Formula	Space group	System	Method	Remark	Result	experimental value
Ga2Se3	C222	-	DFT-HSE06	-	E_f -0.68 eV per atom	Ga2Se3 (phase not stated): formation enthalpy -406 kJ/mol, or -0.8416 eV/atom
Ca3Ag3Sb2P	P-62m, No. 189	-	DFT-PBEsol	-	constant-volume pressure rise per kelvin at 300 K from DFT-PBEsol 3.55 MPa/K	-
ScCdAsSe	P3m1, No. 156	-	DFT-r2SCAN	-	hole effective mass in the lightest direction 0.28 m₀; hole effective mass in the heaviest direction 1.22 m₀; density of states effective mass of holes m_dh 0.75 m₀; energy separation to the next band at the valence band maximum 0.00 eV; smallest energy separation to the next band among states near the valence band maximum 0.00 eV; depth of the highest opposite-spin valence state below the valence band maximum 0.00 eV	-
Ba2PbO3	Immm, No. 71	-	the Bethe-Salpeter equation (on r2SCAN's bands)	-	splitting between the lowest singlet and the lowest bright exciton 0.000 meV	-
Zr4TcOs3	P4/mmm, No. 123	-	DFT-r2SCAN	-	calculated energy gap 0.00 eV	-
Ag2Al2Te3S	C2, No. 5	-	r2SCAN+rVV10	-	ρ 5.15 g/cc; energy relative to competing phases 37 meV atom⁻¹; cohesive energy 3.55 eV per atom	-
Nb3S4	P6_3/m, No. 176	-	r2SCAN+rVV10	-	magnetic moment 0.00 μ_B/atom	-
cobaltite (cobalt sulfarsenide)	-	temperature: 300	Boltzmann equation in r2SCAN	-	κ_l,avg at T = 300 K (r²SCAN) 29.5 W m-1 K-1	-
KAu4In4	I4/m, No. 87	-	r2SCAN+rVV10	-	magnetic moment 0.00 μ_B/atom	-
PaO2Br	Cmcm	-	DFT-r2SCAN	without LO-TO splitting	top zone-centre optical mode 584 cm⁻¹	-
Zr2Ge2SbTe	P4mm, No. 99	-	DFT-r2SCAN	-	intrinsic resistivity at 300 K 33.3 uOhm cm	-
K3LiTi2O6	C2/m	-	DFT-HSE06	-	calculated direct band gap 4.91 eV; ρ 3.56 g/cc; energy relative to competing phases 142 meV atom⁻¹	-
Pd3AuTl2Se	P4/nmm	-	DFT-r2SCAN	-	intrinsic (phonon-limited) resistivity along the easy transport direction at 300 K 51.14 uOhm cm; ρ_max/ρ_min over crystal directions 12.45; phonon-limited resistivity at 77 K from the Ziman formula (r2SCAN) 15.93 uOhm cm; phonon-limited temperature coefficient of resistivity α (r2SCAN, 300 K) 0.342 % per K; Drude relaxation time at 300 K (r2SCAN) 8.1 fs; Drude plasma frequency calculated with r2SCAN 2.85 eV	-
V3IrBe4	Im-3m	-	DFT-r2SCAN	-	atomic volume 10.9 Å³ per atom	-
K2Sr2OI4	Ibam	-	r2SCAN+rVV10	-	ρ 3.99 g/cc; energy relative to competing phases 38 meV atom⁻¹; cohesive energy 3.66 eV per atom	-
CaTiN2	Pmmn, No. 59	-	a calculation of effective masses (r2SCAN on HSE06's structure, without spin-orbit coupling)	-	hole effective mass in the heaviest direction 1.73 m₀; energy separation to the next band at the valence band maximum 0.04 eV; minimum CB to CB+1 separation ΔE_min around the CBM 1.66 eV; smallest energy separation to the next band among states near the valence band maximum 0.00 eV	-
schafarzikite-type MgSb2O4	-	window: 120 400	r2SCAN+rVV10	-	wavenumber of the most intense Raman band in the 120–400 cm⁻¹ region 302 cm⁻¹; Raman scattering efficiency of the strongest peak in the 120–400 cm⁻¹ range 404.8 10⁻⁹ per cm and steradian; total Raman dS/dΩ (non-LO modes, 120–400 cm⁻¹) 953.2 10⁻⁹ per cm and steradian; area of the most intense Raman band in the 120–400 cm⁻¹ range as a percentage of the full-spectrum area 23 %; ω_max(Γ) without LO-TO splitting 756 cm⁻¹	-
KNaSbF7	P3, No. 143	-	DFT-HSE06	-	calculated energy gap 5.39 eV	-
Rb3I2	R-3m, No. 166	-	r2SCAN, for the best-conducting or the mean polarisation	-	ħω at interband Im ε = 1 (best-conducting or mean polarization) 5.49 eV; energy of the first plasmon for the polarisation of highest conductivity or averaged over polarisations 1.30 eV	-
LuAlF6	R-3, No. 148	gap: HSE06, wavelength: 589, thickness: 500	r2SCAN with independent particles and HSE06's gap, at long wavelengths	-	n(0) (IPA) 1.39; independent-particle birefringence Δn in the long-wavelength limit 0.000	-
CsAu3Se2	P-3m1	-	r2SCAN+rVV10	-	conduction-band density of states effective mass 0.73 m₀; m*_e along the lightest axis 0.33 m₀; largest principal value of the conduction-band effective mass tensor 0.35 m₀; energy separation to the next conduction band at the CBM 0.85 eV; density of states effective mass of holes m_dh 1.09 m₀; hole effective mass in the lightest direction 0.48 m₀	-
MgRhH	P4/mmm, No. 123	-	r2SCAN+rVV10, for the best-conducting or the mean polarisation	-	energy of the first plasmon for the polarisation of highest conductivity or averaged over polarisations 16.10 eV	-
InGa2N3	Cmc2_1, No. 36	-	a calculation of effective masses (r2SCAN on HSE06's structure, without spin-orbit coupling)	-	average hole effective mass 1.52 m₀; conduction-band density of states effective mass 0.14 m₀; m*_e along the lightest axis 0.14 m₀; largest principal value of the conduction-band effective mass tensor 0.15 m₀; energy separation to the next conduction band at the CBM 2.69 eV; density of states effective mass of holes m_dh 2.39 m₀	-
AlBS3	Cc	-	DFT-r2SCAN	-	magnetic moment 0.00 μ_B/atom	-